First-principles data

At the LDA level, HfSi2N4 (R3m) shows a static dielectric constant κ of 22.4.
According to PBE, Sn5Ge3 (P-43m) has a computed E_gap of 0.00 eV.
At the GFN1-xTB (tight binding) level, InGa₂Al₃As₂P₄ (#1) shows a highest Γ-point phonon frequency of the simulation cell of 395.7 cm-1 and an alloy formation enthalpy from the Cm parent compounds InGa₂Al₃P₆ and InGa₂Al₃As₆ of -22.08 meV atom⁻¹.
At the PET-OMat-S (machine-learned potential) level, the Mg₂ZnO₃(001) surface (#71) (13.5 Å thin film) shows a surface energy per unit area of 2.01 J m-2.
According to r2SCAN, the Pt₂AgZn(110) surface (#123) (6.1 Å thin film) has a workfunction of 4.91 eV.
At the PET-MAD-S 1.6 (machine-learned potential) level, NaAu₂ (#194) shows a ΔH_f of -0.35 eV per atom.
In the lab, bulk WS2 (P63/mmc) shows a smallest direct gap of 2.0 eV (300 K, A exciton transition energy, exciton binding not added). At the r2SCAN+rVV10 level, a sheet of 2H-WS2 (P63/mmc) (3 layers) shows a computed E_g^dir of 1.955 eV.
According to PBE0@PBE, a neutral vacancy on the yttrium sublattice in YGaAl₂N₄ (#111) (32-atom host supercell) has a computed energy of the lowest unoccupied state relative to the highest occupied state of 1.840 eV, a net magnetic moment of the simulation cell (spin only) of 3 μ_B and a maximum spin magnetic moment on a single atom of 0.234 μ_B.
According to PET-OMAD-S (machine-learned potential), Cd₃Hg₃Se₅Te (#156) has a bulk modulus B_0 of 48 GPa.
According to PBEsol, the Ni₃Sn₂Sb₂(001) surface (#12) (5.1 Å thin film) has a workfunction of 4.34 eV.
According to MACE-MPA-0 (machine-learned potential), the Sb₂InP₃(112̄0) surface (#187) (4.7 Å thin film) has a surface energy per unit area of 0.15 J m-2.
At the PBE level, the Hg₃S₂Se(100) surface (#119) (6.3 Å thin film) shows an EA of 4.55 eV.
According to HSE06@PBE, a sheet of Ta2Mo2O11 (R-3m) (2 layers) has an ionisation energy of 9.80 eV.
At the r2SCAN level, As substituting for Sn (next to 4 Sn) in SiSn (R3m) (1 in 16) (remark: doubtful: it includes the strain energy of another functional's geometry) shows a substitution energy of -0.19 eV.
At the r2SCAN+D3(BJ) level, ordered W₀.₅Mo₀.₅S₁.₅Te₀.₅ (#6) (remark: doubtful) shows an electron effective mass of 0.68 m_0.
At the PBE level, Al₂CS (#160) shows a mean electronic dielectric constant ε_∞ of 7.023.